Simulation summary

When SrCaHf2O6 (P4/mmm) is calculated with r2SCAN, the volume is 14 Å3/atom.
When Ta7Ru (Im-3m) is calculated with PET-OMat-S (machine-learned potential), the vL (polycrystal) is 4.055 km s⁻¹, the S-wave velocity of the polycrystalline material is 1.717 km s⁻¹ and the θD from elastic constants is 222.3 K.